Calculated properties

Task: estimate the DFT-LDA result for the (110) Pt2PdCu3 surface (P4/mmm) (5.8 Å film).
Answer: D(E) averaged from about 0.2 eV below to about 0.2 eV above EF 0.980 states/eV per atom

Q: What does DFT (PBEsol) give for CaCuBi (P-62m)?
A: The D(E) averaged from about 0.2 eV below to about 0.2 eV above EF is 0.075 states/eV per atom, the shear modulus (VRH average) is 30.63 GPa, the Hill-averaged Young's modulus is 77.84 GPa, the c11 is 84.86 GPa, the c12 is 31.51 GPa and the c13 is 45.87 GPa.

Task: estimate the HSE06 hybrid DFT result for the (10-10) La2Rh3Ge surface (P6_3/mmc) (9.7 Å film).
Answer: D(E) averaged from about 0.2 eV below to about 0.2 eV above EF 0.486 states/eV per atom

Q: What does HSE06 hybrid DFT give for the (110) MnFe4Al3 surface (P4/mmm) (6.0 Å film)?
A: The D(E) averaged from about 0.2 eV below to about 0.2 eV above EF is 0.193 states/eV per atom, the near-EF spin polarization is -5.58 % and the maximum atom-resolved spin moment is 3.647 μ_B.

Q: What does DFT (PBEsol) give for the (10-11) surface of Co (P6/mmm) (9.8 Å film)?
A: The D(E) averaged from about 0.2 eV below to about 0.2 eV above EF is 1.037 states/eV per atom, the near-EF spin polarization is -69.48 % and the maximum atom-resolved spin moment is 1.910 μ_B.

Q: What does HISS give for Ti5WZn2 (I4/mmm)?
A: The D(E) averaged from about 0.2 eV below to about 0.2 eV above EF is 0.662 states/eV per atom.

Q: What does DFT-LDA give for the (001) Sn3AsTe2 surface (C2/m) (6.6 Å film)?
A: The D(E) averaged from about 0.2 eV below to about 0.2 eV above EF is 0.426 states/eV per atom.

Task: estimate the r2SCAN meta-GGA result for a (0001)-oriented slab of TaRu3 (about 9 Å thick, with Rh for the outermost Ru).
Answer: D(E) averaged from about 0.2 eV below to about 0.2 eV above EF 0.948 states/eV per atom

Task: estimate the r2SCAN+D3(BJ)-ATM result for the (110) V5W4Ru surface (P4/mmm) (8.6 Å film).
Answer: D(E) averaged from about 0.2 eV below to about 0.2 eV above EF 0.801 states/eV per atom

Q: What does optB88-vdW give for Mg3Rh2Cu (P4/mmm)?
A: The D(E) averaged from about 0.2 eV below to about 0.2 eV above EF is 0.334 states/eV per atom.

Task: estimate the DFT (PBEsol) result for the (10-10) Ti2NiAl3 surface (P6_3/mmc) (13.2 Å film).
Answer: D(E) averaged from about 0.2 eV below to about 0.2 eV above EF 1.079 states/eV per atom, near-EF spin polarization -3.30 % and maximum atom-resolved spin moment 0.477 μ_B

Task: estimate the GAM result for the (0001) Mg4Pt3 surface (R-3m) (21.2 Å film) (remark: doubtful).
Answer: D(E) averaged from about 0.2 eV below to about 0.2 eV above EF 0.368 states/eV per atom

Task: estimate the vdW-DF3-opt2 result for the (001) AgCuSb surface (P4/nmm) (12.6 Å film) (remark: doubtful).
Answer: D(E) averaged from about 0.2 eV below to about 0.2 eV above EF 0.461 states/eV per atom

Q: What does HSE06 hybrid DFT give for MgZr4Cu (P4/mmm)?
A: The D(E) averaged from about 0.2 eV below to about 0.2 eV above EF is 0.579 states/eV per atom.

Task: estimate the DFT (PBEsol) result for the (110) PtPd4Cu4 surface (I4/mmm) (11.4 Å film).
Answer: D(E) averaged from about 0.2 eV below to about 0.2 eV above EF 0.874 states/eV per atom

Task: estimate the MS-B86bl result for the (10-10) HfN surface (P6_3/mmc) (5.4 Å film) (remark: doubtful: the average over energy may be far from the value at the Fermi level itself, and can even change the other way).
Answer: D(E) averaged from about 0.2 eV below to about 0.2 eV above EF 0.465 states/eV per atom

Q: What does optB88-vdW give for the (010) Sr2ZnGeN surface (P2_1/m) (5.6 Å film)?
A: The D(E) averaged from about 0.2 eV below to about 0.2 eV above EF is 0.318 states/eV per atom.

Task: estimate the HSE06 hybrid DFT result for a (001) film of HfTaSi (about 7 Å thick (on the ordered crystal's own axes), with Zr for the outermost Hf).
Answer: D(E) averaged from about 0.2 eV below to about 0.2 eV above EF 0.556 states/eV per atom

Task: estimate the DFT (PBEsol) result for the (110) surface of MoRu2Ni2 (I4mm) (5.5 Å film).
Answer: D(E) averaged from about 0.2 eV below to about 0.2 eV above EF 1.314 states/eV per atom

Q: What does r2SCAN+SOC give for Sr2Sb2Te (I4/mmm) (remark: doubtful)?
A: The D(E) averaged from about 0.2 eV below to about 0.2 eV above EF is 0.110 states/eV per atom.

Q: What does DFT (PBEsol) give for the (10-10) ordered Hf0.5Ti0.5N surface (P-3m1) (3.6 Å film)?
A: The D(E) averaged from about 0.2 eV below to about 0.2 eV above EF is 0.614 states/eV per atom.

Task: estimate the r2SCAN+rVV10 result for Au2Ag3 (Immm).
Answer: D(E) averaged from about 0.2 eV below to about 0.2 eV above EF 0.248 states/eV per atom

Task: estimate the DFT (PBEsol) result for the (110) surface of FeCoPdNi (P4mm) (3.6 Å film).
Answer: D(E) averaged from about 0.2 eV below to about 0.2 eV above EF 1.016 states/eV per atom and maximum atom-resolved spin moment 3.001 μ_B

Task: estimate the DFT-LDA result for the (010) SrMg5In6 surface (Cmmm) (21.2 Å film) (remark: doubtful).
Answer: D(E) averaged from about 0.2 eV below to about 0.2 eV above EF 0.504 states/eV per atom